Calculated properties

isolated slab with 5 metal-atom layers built from bulk ferroelectric Pca21 ZrO2 in the (111) orientation, polar axis ∥ c, surface O-to-F exchange (2 F per O) at a coverage of 2 exchanged O per 46 Å² on each face / one-shot HSE06 on r²SCAN+rVV10 orbitals and geometries (remark: not checked against measurements; it may have no barrier to the lower form; only metastable; the k-mesh can miss a band edge) / electron affinity (from the bulk band edge, polarization's positive face): 3.39 eV / electron affinity (from the bulk band edge, polarization's negative face): 4.69 eV
amorphous InGaZnO_x (In/Ga/Zn molar ratio 2/1/1), Ga atom (neighbours O at 1.81, 1.84, 1.90 and 2.30 Å; H at 1.69 Å; nearest metal Zn at 2.93 Å; 1.69 Å from the defect) at interstitial H (charge -1; as H on metal; nearest metals Ga at 1.7 Å, Ga at 1.7 Å, Ga at 2.8 Å, Ga at 3.1 Å and Zn at 3.3 Å) / HSE06 on r²SCAN geometries (remark: such values missed their lab check; a learned potential made the glass; usually not the lowest form at this charge; the sign means little, as η is near 1) / quadrupole coupling C_Q of ⁷¹Ga: -19.2 MHz / field-gradient asymmetry η: 0.92
amorphous In-Ga-Zn oxide (In:Ga:Zn = 1:3:6), Ga atom (neighbours O at 1.80, 1.85, 1.85 and 1.88 Å; nearest metal Zn at 2.94 Å; 2.54 Å from the defect) at interstitial H (charge 0; as H on metal; nearest metals Zn at 1.7 Å, Zn at 1.7 Å, Ga at 2.5 Å, Zn at 2.9 Å and In at 3.4 Å) / HSE06 on r²SCAN geometries (remark: a learned potential made the glass; the structure isn't a minimum in HSE06; this method's Ga and In couplings were 30 to 70% too small in two measured radicals; the isotropic part lacks core polarization; this form is never the stable one in HSE06) / isotropic ⁶⁹Ga hyperfine coupling: -29.2 MHz / principal ⁶⁹Ga hyperfine value (smallest in size): -28.6 MHz / principal ⁶⁹Ga hyperfine value (middle in size): -29.6 MHz / principal ⁶⁹Ga hyperfine value (largest in size): -29.6 MHz
regular Al-O bonding site near the all-amorphous interface of Al2O3 on InGaZnO4, 0.1 Å into the amorphous InGaZnO4 from interface 1, total charge 0, reaction: Al-O + H2 → Al-H + H-O / r²SCAN (remark: one path at one site in one model; the bonds that change differ from those named; not checked against measurements) / reaction energy (final less initial state): 1.68 eV
antiferrodistortive SrTiO3, substitutional aluminum impurity at the titanium site, charge +1, spin 1, about C1 symmetry, nucleus: O with 1 Al at 1.89 Å, 1 Ti at 1.95 Å and 3 Sr at 2.77 to 2.82 Å, 2.61 Å from the atom with the most spin / HSE06 (remark: some of the distortion may be the host's own) / principal ¹⁷O hyperfine value (smallest in size): 0.98 MHz / principal ¹⁷O hyperfine value (middle in size): -15.0 MHz / principal ¹⁷O hyperfine value (largest in size): -17.6 MHz / core-polarization part of the isotropic ¹⁷O hyperfine coupling: 9.77 MHz
hydrogenated silicon-rich silicon nitride (SRN, a-SiN:H, H atomic fraction 13%) represented by Si52N56H16, reaction Si-H + H2O → Si-OH + H2 of one molecule with one Si-H bond, cleavage of one typical 1.48 Å bond between the attacked Si (bonded to 1 H, 3 N) and H (bonded to 1 Si) / PBE0-D3(BJ) on r²SCAN+rVV10 geometries (remark: barely checked against measurements; the glass is a bond-switching model; probably about 0.2 eV too low, to judge by coupled cluster on molecules) / transition-state energy (relative to the free gas and the empty glass): 1.31 eV / activation barrier (from the molecule's lowest state beside the bond): 1.82 eV
AlB2-type TaB2 in P6/mmm, r2SCAN structure / r²SCAN + Boltzmann transport with a constant mean free path (remark: not checked against measurements) / transverse orbital magnetoresistance Δρ/ρ (averaged over three axes, with field times mean free path at 100 T nm): 1.1 % / transverse orbital magnetoresistance Δρ/ρ (averaged over three axes, with field times mean free path at 1000 T nm): 25 % / longitudinal orbital magnetoresistance Δρ/ρ (averaged over three axes, with field times mean free path at 100 T nm): 0.47 % / longitudinal orbital magnetoresistance Δρ/ρ (averaged over three axes, with field times mean free path at 1000 T nm): 13 %
interstitial O atom at the TiN(111)/Al3Sc(111) coincidence interface with Ti termination on the TiN side, energetically preferred interstitial site, solute coverage of one atom per 0.87 nm², surface unit cells matched 1:4, relative rotation 0°, -3.4% and -3.4% strain on TiN / r²SCAN (remark: not checked against measurements; an idealized interface, with no sites tried inside the TiN) / segregation energy from an interstitial site in bulk Al3Sc (negative if bound): -0.51 eV
metathesis reaction TaCl5(g) + SiH3N(CH3)2(g) → Ta(N(CH3)2)Cl4(g) + SiH3Cl(g) / ωB97M-V//ωB97X-D3(BJ) (remark: not checked against measurements) / reaction enthalpy at 298 K: -38.0 kJ/mol / Gibbs energy of reaction at 100 °C and 1 bar: -38.2 kJ/mol / Gibbs energy of reaction at 200 °C and 1 bar: -38.0 kJ/mol / Gibbs energy of reaction at 300 °C and 1 bar: -37.8 kJ/mol / Gibbs energy of reaction at 400 °C and 1 bar: -37.6 kJ/mol
(10-10)-oriented GaN whose outermost Ga atoms each carry one OH and whose outermost N atoms each carry one H, surface Ga atom (bonded to O and 3 N; 1.7 Å below the surface's top heavy atom; one of 6 alike) / PBEsol ΔSCF on r²SCAN+rVV10 geometries (remark: its lab check passed, but had no case like this; its calibration, in a metal, may not carry over) / core-level Ga 2p3/2 binding energy (from the vacuum level, calibrated to one measured line): 1122.03 eV
amorphous Si3N4 with 4.3 NH2 and 4.3 NH per nm², Mo(CO)6 adsorbed on a full inhibitor layer of butylamine (bound by BuNH2 → C4H11N*; 1.7 per nm²), less one molecule per cell,, 1.16 nm² cell / r²SCAN+rVV10 (remark: not checked against measurements; one patch of a glass that a learned potential made; the slab has a lower form) / molecular adsorption energy (negative if bound): -0.59 eV
neutral loss of GeI3 from rearranged gaseous GeHI3⁺ yielding H⁺ / ωB97M-V//ωB97X-D3(BJ) (remark: not checked against measurements) / dissociation energy at 0 K: 7.22 eV
a-InGaZnO4, In atom (with a share of the trapped electrons; neighbours O at 2.11, 2.15, 2.18, 2.35 and 2.38 Å; nearest metal Zn at 2.71 Å; 1.97 Å from the defect) at an O vacancy (charge 0; the missing O was bonded to 3 In and 1 Zn; nearest metals Zn at 1.6 Å, In at 2.0 Å, In at 2.3 Å, In at 2.5 Å and Zn at 3.0 Å) / LAK on r²SCAN geometries (remark: such values missed their lab check, which had only other elements; a learned potential made the glass) / quadrupole coupling C_Q of ¹¹⁵In: -143 MHz / field-gradient asymmetry η: 0.60
reaction CHCHCHCHCH* + O* → CHCHCHCHC* + OH* on the Ru(0001) surface / rev-vdW-DF2 / C-H distance in the transition state (breaking bond): 1.47 Å / H-O distance in the transition state (forming bond): 1.29 Å / magnitude of the transition state's imaginary frequency (rigid slab): 1570 cm-1 / net Bader charge on the adsorbate in the transition state: -1.50 e / zero-point correction to the forward barrier: -0.12 eV
silanol-terminated SiO2(101) in the α-cristobalite structure, α_OH = 4.9 OH/nm² (single silanols only), reaction O-Hf(C5H5)2Cl* + H2O → O-Hf(C5H5)2(OH)* + HCl (co-reactant's ligand exchange; following O-H* + HfCp2Cl2 → O-Hf(C5H5)2Cl* + HCl; the grafted Hf is bonded to one O of the surface), surface supercell of 1.63 nm² / transition-state theory on RPBE//r²SCAN+rVV10 (remark: r2SCAN+rVV10 missed its lab check on barriers; a higher saddle may lie on the way; the products lie above the transition state) / log10 of the rate of crossing the barrier in s⁻¹ (from the gas at 1 Torr, per free site, 100 °C): -8.3 / log10 of the rate of crossing the barrier in s⁻¹ (from the gas at 1 Torr, per free site, 200 °C): -6.2 / log10 of the rate of crossing the barrier in s⁻¹ (from the gas at 1 Torr, per free site, 300 °C): -4.8 / log10 of the rate of crossing the barrier in s⁻¹ (from the gas at 1 Torr, per free site, 400 °C): -3.8 / log10 of the rate constant of crossing the barrier in s⁻¹ (from the adsorbed state, 100 °C): -0.2 / log10 of the rate constant of crossing the barrier in s⁻¹ (from the adsorbed state, 200 °C): 2.5
ZrCp(NMe2)3 adsorbed on Si(100)-(2×1), with one OH and one H on each dimer, and every OH on the same side of the row, not dissociated, surface concentration 0.85E14 cm-2 / HSE06-D3//r²SCAN+rVV10 (remark: not checked against measurements; at best metastable, as a reacted form is lower in r2SCAN+rVV10) / adsorption energy (negative if bound): -1.10 eV
cyclo[C(CH2CH3)(O)CHCHCHCHCH]* + * → cyclo[C(CH2CH3)(O)CCHCHCHCH]* + H* over Mo(321) / harmonic transition-state theory on rev-vdW-DF2 (remark: this method missed its lab check on barriers) / log10 of the forward rate constant in s⁻¹ (200 °C): 5.3 / log10 of the forward rate constant in s⁻¹ (300 °C): 6.7 / log10 of the forward rate constant in s⁻¹ (400 °C): 7.7 / log10 of the backward rate constant in s⁻¹ (300 °C, per site at unit coverages): 3.5
Σ3 (110) twist grain boundary in CsCl-type NiAl / LAK + Landauer transport (remark: the same calculation in r2SCAN missed its lab check on pure metals' clean boundaries) / specific resistance: 0.492 fΩ m² / mean electron reflection probability: 33.6 % / Landauer conductance per area: 0.6829 ×10¹⁵ S/m²
2H-phase WS2 (P63/mmc) with 2% Nb-for-W substitution (dopant concentration 3.7×10²⁰ cm⁻³), ordered uncharged dopants in a bulk layered crystal, r2SCAN+rVV10-optimized lattice of the undoped material, spin-orbit effects ignored / TASK on r²SCAN+rVV10 geometries (remark: not checked against measurements) / number of free holes per dopant: 1
rutile TiO2 with 2 In for Ti and 2 F for O in 8 formula units, lowest arrangement found, stress-free, space group Amm2, the ideal rutile cell's axes a ≤ b / PBEsol (remark: the same calculation in r2SCAN+rVV10 missed its lab check; undoped rutile TiO2 comes out much too soft) / soft-mode frequency along a: 115 cm-1 / soft-mode frequency along b: 115 cm-1 / soft-mode frequency along c: 142 cm-1 / soft-mode share of the ionic permittivity along a: 0.18 / soft-mode share of the ionic permittivity along b: 0.18 / soft-mode share of the ionic permittivity along c: 0.20
methylated silica glass (SiCOH) with equal numbers of methyl groups and Si atoms (simulation cell Si22C22O33H66), one H2O molecule, at the transition state in the bottleneck of one simulation cell, centered 1.62 Å from the nearest atom of the unperturbed glass, shortest contact H···O 1.94 Å / r²SCAN+rVV10 (remark: the glass is a bond-switching model) / harmonic wavenumber of the guest with the glass held still (7th highest mode): 190 cm-1 / harmonic wavenumber of the guest with the glass held still (8th highest mode): 130 cm-1
single Mo adatom on 1L-MoS2 / PBEsol (remark: the same calculation in r2SCAN+rVV10 missed its lab check on metal adatoms; functionals disagree on its spin) / adsorption energy from the free atom (negative if bound): -1.980 eV
gas-phase protolytic ligand exchange between Al(CH3)2Cl and (CH3)2NNH2 forming Al(CH3N(CH3)NH)(CH3)2 and HCl / CCSD(T)//ωB97X-D3(BJ) / reaction enthalpy at 298 K: 59.5 kJ/mol
RuAl in Pm-3m, Mg_Ru at the (112) APB, shift vector 1/2[11-1], laterally offset from the ideal fault structure / RPBE on r²SCAN geometries (remark: not checked against measurements) / segregation energy (on the site nearest the fault plane, negative if bound): -0.295 eV